InGa3Al2N6 (Cm, #8) by DFT-PBEsol => bulk modulus B 181 GPa
Mo4Si2CN (P-3m1, #164) by DFT-PBEsol => bulk modulus B 210 GPa
Ag5Sn2 (P4/mmm) by DFT-PBEsol => bulk modulus B 87 GPa
SrAg2GaIn (Imm2) by PET-OMAD-S (machine-learned potential) (remark: doubtful: it relaxed to a cell whose proportions differ from the given one's by over 8%) => bulk modulus B 55 GPa
Sn3Se2Te (P2_1/m, #11) by DFT-PBEsol => bulk modulus B 52 GPa
Ca2YLuCo4Ge4 (C2/m, #12) by PET-OMat-S (machine-learned potential) => bulk modulus B 73 GPa
Ta4GeC2P (P-6m2) by PET-OMAD-S (machine-learned potential) => bulk modulus B 216 GPa
Cd3Zn3S2Te4 (P3m1, #156) by DFT-PBEsol => bulk modulus B 49 GPa
TaS2IBr (P-1, #2) by rVV10 => bulk modulus B 26 GPa
Ti2VWN2 (P4mm, #99) by PET-MAD-S 1.6 (machine-learned potential) => bulk modulus B 161 GPa
BaNi3Cu2 (P6/mmm) by MACE-MPA-0 (machine-learned potential) => bulk modulus B 86 GPa
TaTe2H (R3m) by rev-vdW-DF2 => bulk modulus B 43 GPa
MgHfGeO5 (Cmc2_1, #36) by MACE-MPA-0 (machine-learned potential) => bulk modulus B 127 GPa
Fe2AlSi (P4/mmm, #123) by DFT-PBEsol => bulk modulus B 227 GPa
La2RhAu (R3m, #160) by DFT-PBEsol => bulk modulus B 67 GPa
Ti2RhPtGe2 (P-6m2, #187) by PET-OMat-S (machine-learned potential) => bulk modulus B 162 GPa